Simulation summary

When an intermediate of the gas-phase ligand exchange RhCp(CO)2 + AlH3 → RhH(CO)2 + AlH2Cp (singlet, with both the old and the new bonds, off the path) is calculated with ωB97X-D3(BJ), the entropy change from the isolated reactants at 298 K and 1 bar is -151.0 J/(mol K), the d(Rh–Al) of the additional bond between the reactants is 2.66 Å, the Mayer bond index of the additional Rh–Al bond joining the two reactants is 0.34 and the net charge of the first reactant fragment from Hirshfeld population analysis is 0.15 e.